GW (G₀W₀@HSE06) predicts that CaTeO₄ (calcium tellurate) (P2/c) has a calculated band gap E_g of 5.13 eV. GW (G₀W₀@r2SCAN) predicts that SrSb2SnO6 (R3) (+4.5% uniaxial strain along [0001]) has a calculated band gap E_g of 4.84 eV. HSE06 gives MgFePt₂ (P4/mmm) ((001) biaxial strain, ε = -0.5%) a calculated band gap E_g of 0.00 eV. GW (G₀W₀@HSE06) gives β-oxalic acid (at p = 3 GPa) a calculated band gap E_g of 7.05 eV. PBEsol gives MgZrO₃ (magnesium zirconate) (R-3c) (remark: doubtful: two programs disagree under PBEsol) a calculated band gap E_g of 4.01 eV. HSE03 predicts that ordered Cd₀.₂₅Zn₀.₇₅Se₀.₂₅Te₀.₇₅ (Amm2) has a calculated band gap E_g of 1.56 eV. HSE06 gives Hg₃Cu (Pm-3m) a calculated band gap E_g of 0.00 eV. HSE06 predicts that wurtzite boron phosphide ((11-20) biaxial strain, ε = +1.5%) has a calculated band gap E_g of 1.68 eV. When unstrained BP (adamantine, F-43m) is measured, the band gap is 2.0 eV (300 K). r2SCAN50 predicts that AuCrS₂ (R-3m) has a calculated band gap E_g of 4.63 eV. PBEsol gives Hf₂WPt (Fm-3m) a calculated band gap E_g of 0.00 eV. PBEsol0 gives KBrCl₂ (R-3m) (under +1.5% shear between [1-100] and [0001]) a calculated band gap E_g of 4.58 eV. HSE06 predicts that AgPbBr₃ (Pm) ((001) biaxial strain, ε = +1.2%) has a calculated band gap E_g of 3.31 eV.